1. antiferrodistortive SrTiO3, complex formed by scandium at the titanium position and sodium at the strontium position, charge -1, spin 1/2, about C1 symmetry, nucleus: Ti with 6 O at 1.86 to 2.07 Å, 2.05 Å from the atom with the most spin: PBEsol on HSE06 geometries (remark: this charge is never the stable one; some of the distortion may be the host's own) isotropic ⁴⁷Ti hyperfine coupling a 2.41 MHz, axial ⁴⁷Ti hyperfine coupling b (A∥ = a + 2b) -0.07 MHz, quadrupole coupling eQVzz/h of ⁴⁷Ti -25.7 MHz, net spin on the atom (in its Voronoi cell) -0.021 electrons
2. rutile (TiO2), technetium at the titanium position, charge +2, spin 1/2, about C2 symmetry, nucleus: Ti with 6 O at 1.93 to 2.07 Å, 3.63 Å from the atom with the most spin, mean of 4 alike: DD-PBE0 on HSE06 geometries (remark: hardly checked against measurements for such a metal) isotropic ⁴⁷Ti hyperfine coupling a -3.09 MHz, axial ⁴⁷Ti hyperfine coupling b (A∥ = a + 2b) -0.42 MHz